| Crystal | System | Theory | Average Bader charge of Cr [e] | Average Bader charge of Hf [e] | Average Bader charge of Zr [e] | Average Bader charge of O [e] |
|---|---|---|---|---|---|---|
| antipolar orthorhombic (Pbca) Hf0.5Zr0.5O2 with Cr on 12.5% of the cation sites and compensating vacancies on 3.12% of the O sites | stress-free, one quasi-random Hf14Zr14Cr4O62 cell | r2SCAN+rVV10 | 1.87 | 2.72 | 2.68 | -1.34 |